| Crystal | Case | Theory | Remark | ΔE‡ (from the adsorbed state) [eV] | Transition-state energy referenced to the reactants at infinite separation [eV] |
|---|---|---|---|---|---|
| Si(100)-(2×1), with one H on each dimer atom | reaction BuPO3H2 → O2P(OH)Bu* + H* (by O-H scission, opening one of the surface's Si-Si bonds; BuPO3H2 = butylphosphonic acid), 1.18 nm² cell | rev-vdW-DF2//r²SCAN+rVV10 | r2SCAN+rVV10 missed its lab check on barriers; a lower path may exist | 1.05 | 0.40 |
| non-crystalline SiO2 with an areal fluorine density of 4.1 atoms nm⁻² | reaction Ru(tmm)(CO)3 → Ru(tmm)(CO)2* + CO (Ru(tmm)(CO)3 = tricarbonyl(trimethylenemethane)ruthenium), 1.45 nm² supercell | r²SCAN+rVV10 | this method missed its lab check on barriers; a lower path may exist; one patch of a glass that a learned potential made; the slab has a lower form | 2.12 | 1.41 |